Formula; Symmetry; Case; Method; Remark; Result
hexagonal La₂O₃; -; complex formed by a N-on-O substitution and a Zr-on-La substitution (N(O)–Zr(La)), charge +1, spin 1/2, on the O site with 6 La at a mean 2.73 Å, about C1 symmetry, nucleus: Zr with 5 O at 2.05 to 2.22 Å and 1 N at 2.34 Å, part of the defect, 2.34 Å from the atom with the most spin; r2SCAN on HSE06 geometries; "this charge is never the stable one; the isotropic part lacks core polarization; in a test radical the isotropic part was over 25% off the all-electron value"; anisotropic component (A∥ − A_iso)/2 of the ⁹¹Zr hyperfine tensor -0.43 MHz
a-In–Ga–Zn–O with cation ratio In:Ga:Zn = 5:1:3; -; O atom (neighbours In at 2.10 Å (which has 5 O), In at 2.13 Å (6 O), In at 2.17 Å (6 O), In at 2.55 Å (6 O)), defect-free, quenched sample 5, 1 eV broadening, energy scale calibrated to ZnO's measured peak; LAK with a full core hole on r2SCAN geometries; "such values missed their lab check; a learned potential made the glass"; "oxygen K-edge photoabsorption onset (defined by σ reaching 0.25 Mb) 531.16 eV; center of mass of the O K-edge XAS spectrum between 528 and 548 eV 538.17 eV; O K-edge XAS peak position (1st of 2 peaks) 533.1 eV; O K-edge absorption peak energy (2nd of 2 peaks) 539.0 eV"
GaInO₄Zn; P2/m, no. 10; complex formed by the O self-interstitial and the O self-interstitial (Oᵢ–Oᵢ), with its cations ordered, net spin 1 μB at charge +1 and 0 μB at charge 0; r²SCAN; "one charge is never the lowest (negative U); the pair isn't bound at some charges; one charge would lose its carrier to a band; such energies were too low in their lab check"; "vertical photoluminescence energy for electron capture at charge +1 0.64 eV; vertical photoionisation energy for hole release from charge state +1 1.15 eV"
the aqueous cleavage of the Si-N bond of Si(OH)3-NHSiF3 (a cluster model of silicon nitride) by OH⁻; -; 3 further explicit waters, etchant at 1 mol/L, associative path; LC-ωPBE-D3(BJ)/SMD//B3LYP-D4; "this method missed its lab check; no saddle was found, so a constrained structure stands in for it"; ΔG of TS2 vs. separated reactants (Si–N cleavage, 25 °C) 47.1 kJ/mol
a-Si₂N₂O (1.7 NH₂ nm⁻², 3.4 OH nm⁻², 3.4 NH nm⁻²); -; etch step (*NH)2(*O)Si(OH) + HF(g) + HF(g) → (*NH)2SiF(OH) + *OH + HF(g) (HF breaking the Si-O back bond, with a second HF as the proton's relay), at the Si that starts bonded to O at 1.62, O at 1.66, N at 1.70 and N at 1.73 Å, whose 1.66 Å bond breaks, 1.18 nm² cell; transition-state theory on HSE06-D3(BJ)//r2SCAN+rVV10; "r2SCAN+rVV10 missed its lab check on barriers; a higher saddle may lie on the way; a lower path may exist; its edge-sharing tetrahedra may be unusually reactive; one patch of a glass that a learned potential made; one site of one small amorphous model; the surface is metastable, as it has a lower form"; "decadic logarithm of the barrier-crossing rate constant in s⁻¹ from the adsorbed state at 25 °C -35.7; decadic logarithm of the barrier-crossing rate constant in s⁻¹ from the adsorbed state at 250 °C -15.0; decadic logarithm of the barrier-crossing rate constant in s⁻¹ from the adsorbed state at 600 °C -3.9"
Pt_4 cluster on monolayer MoSe₂; -; lowest form found, unreacted with the surface; r2SCAN+rVV10; this method missed its lab check; "E_b/n relative to isolated adatoms (positive = attractive) 0.90 eV; adatom detachment energy (one atom, final state an isolated adatom) 1.93 eV; formation energy per atom relative to the bulk metal 2.24 eV; energy released per atom on forming the adsorbed cluster from free gas-phase atoms (positive if exothermic) 3.87 eV; E_frag (2 + 2 atoms, fragments adsorbed) 3.13 eV"
carbon vacancy near the interface of SiO₂ with the two polar faces of 4H-SiC in model 3; -; 0.7 Å into the 4H-SiC from interface 2, the C face, (000-1), of 4H-SiC against SiO2, at a site bonded to 4 Si; r²SCAN; "one site in one model; shallow levels aren't counted; the defect moves or rebonds away from this site; includes a wider rearrangement of the stack"; "most stable defect charge state at the valence-band edge of 4H-SiC 2 e; equilibrium defect charge with E_F aligned to the bottom of the conduction band of 4H-SiC 0.00 e"
amorphous In-Ga-Zn oxide (In:Ga:Zn = 2:1:1); -; "O atom (bonded to 1 In and 2 Ga; 2.68 Å from the defect) at an O vacancy holding one H (charge -1; as H on metal; the missing O was bonded to 3 In and 1 Zn; nearest metals In at 1.8 Å, In at 2.1 Å, Zn at 2.2 Å, In at 2.3 Å and Ga at 3.2 Å)"; r²SCAN; "not checked against measurements; a learned potential made the glass; it may ionize in a larger cell; metals trap two of the electrons, and in HSE06 such forms are almost never as stable as charge +1; without the cell's charged background, about 0.2 eV higher per unit of positive charge; with the core hole its sign may differ"; "initial-state ΔBE(O 1s) vs. the O mean in the defect-free film 0.14 eV; initial-state O 1s core-level shift (CLS) from the same atom's binding energy in the pristine structure -0.04 eV"